{"compound": "NaCdP", "space_group": "P63mc", "method": "r2SCAN+rVV10", "density [g/cm³]": 4.57, "atomization energy per atom [eV/atom]": 2.42}
{"compound": "Mg3ONBr", "space_group": "R3m", "method": "r2SCAN+rVV10", "density [g/cm³]": 3.61, "energy relative to competing phases [meV per atom]": 108, "atomization energy per atom [eV/atom]": 4.16}
{"compound": "HfNiIr6", "space_group": "P4/mmm", "method": "r²SCAN", "density [g/cm³]": 19.97, "energy relative to competing phases [meV per atom]": 90, "atomization energy per atom [eV/atom]": 7.06, "DOS at the Fermi level [per eV per atom]": 0.91}
{"compound": "Zr2InC MAX phase", "method": "GGA-PBEsol", "density [g/cm³]": 7.17, "DOS at the Fermi level [per eV per atom]": 0.27, "lab value": "density 7.1 g/cm³"}
{"compound": "Nb5W", "space_group": "P-3m1", "method": "r²SCAN", "density [g/cm³]": 10.22, "energy relative to competing phases [meV per atom]": 4, "atomization energy per atom [eV/atom]": 6.70, "DOS at the Fermi level [per eV per atom]": 1.12}
{"compound": "Sr4Zr3(CN2)10", "space_group": "P21212", "method": "r²SCAN", "density [g/cm³]": 2.81, "energy relative to competing phases [meV per atom]": 23, "atomization energy per atom [eV/atom]": 6.07}
{"compound": "RbAsTe2", "space_group": "R-3m", "method": "r²SCAN", "density [g/cm³]": 5.08, "energy relative to competing phases [meV per atom]": 107, "atomization energy per atom [eV/atom]": 2.49}
{"compound": "Li2TiO3", "space_group": "Immm", "method": "r²SCAN", "density [g/cm³]": 3.54, "lab value": "Li2TiO3 (C2/c): density 3.43 g/cm³"}
{"compound": "TlBa2BiO6", "space_group": "Fm-3m", "method": "GGA-PBEsol", "density [g/cm³]": 8.27, "DOS at the Fermi level [per eV per atom]": 0.13}
{"compound": "PtZnSi", "space_group": "Pnma", "method": "r²SCAN", "density [g/cm³]": 10.54, "energy relative to competing phases [meV per atom]": 87, "atomization energy per atom [eV/atom]": 4.38, "DOS at the Fermi level [per eV per atom]": 0.31}
{"compound": "RbTlI2", "space_group": "P4/mmm", "method": "r2SCAN+rVV10", "density [g/cm³]": 5.00, "energy relative to competing phases [meV per atom]": 17, "atomization energy per atom [eV/atom]": 2.72}
{"compound": "CaMnAsH", "space_group": "P4/nmm", "method": "r²SCAN", "density [g/cm³]": 4.21, "energy relative to competing phases [meV per atom]": -38, "atomization energy per atom [eV/atom]": 3.49}
{"compound": "HfSb2Se5", "space_group": "P-3m1", "method": "r2SCAN+D4", "density [g/cm³]": 6.27, "energy relative to competing phases [meV per atom]": 36}
{"compound": "ZnTe", "space_group": "F-43m", "method": "r²SCAN", "density [g/cm³]": 5.60, "energy relative to competing phases [meV per atom]": -403, "atomization energy per atom [eV/atom]": 2.43, "lab value": "density 5.54 g/cm³ (zinc blende), cohesive energy 106.3 kcal/mol, or 2.305 eV per atom"}
{"compound": "LiZr3SbTe3", "space_group": "P21/m", "method": "r2SCAN+rVV10", "density [g/cm³]": 6.07, "energy relative to competing phases [meV per atom]": 75, "atomization energy per atom [eV/atom]": 4.70, "DOS at the Fermi level [per eV per atom]": 0.26}
{"compound": "Mg2GaTe2I3", "space_group": "P3m1", "method": "r2SCAN+rVV10", "density [g/cm³]": 4.78, "atomization energy per atom [eV/atom]": 2.93}